Formula & System & Method & Remark & Result \\
\hline
a-InGaO (In:Ga = 1:5) & O atom (neighbours Ga at 1.86 Å (which has 4 O), Ga at 1.92 Å (3 O), Ga at 1.98 Å (5 O); 2.4 Å from the defect) at an O vacancy (charge 0; the missing O was bonded to 1 In and 2 Ga; nearest metals In at 1.4 Å, Ga at 1.5 Å, Ga at 2.5 Å, In at 3.4 Å and Ga at 3.6 Å) & r2SCAN ΔSCF & not checked against measurements; a learned potential made the glass & O 1s BE shift vs. mean O BE of the defect-free film 0.09 eV \\
a-InGaO (In:Ga = 2:1) & O atom (bonded to 3 In at 2.05 to 2.17 Å), defect-free, melt-quenched sample 6 & HSE06 on r2SCAN geometries & such values missed their lab check; a learned potential made the glass & ¹⁷O quadrupolar coupling constant C_Q 3.97 MHz \\
[In(CH$_{2}$N$_{5}$)$_{2}$(OH)(H$_{2}$O)$_{3}$](aq) & octahedral, singlet, ligand bound by 2 ring N; ligand, in any protonation state: 5-aminotetrazolate & B3LYP-D4/C-PCM with 12 explicit outer waters & - & average In–N(ring) bond length 2.229 Å; mean In–OH bond distance 2.105 Å; average In–OH₂ bond length 2.263 Å; H-bond count with outer waters (solute as donor) 4; no. of H-bonds accepted from outer H₂O 8 \\
amorphous oxide with a metal composition of In:Ga:Zn = 1:1:4 & Zn atom (bonded to 4 O at 1.90 to 2.15 Å), defect-free, melt-quenched sample 6 & DFT (r2SCAN) & such values missed their lab check; a learned potential made the glass & ⁶⁷Zn quadrupolar coupling constant C_Q -30.1 MHz; quadrupolar asymmetry parameter η$_{Q}$ 0.76 \\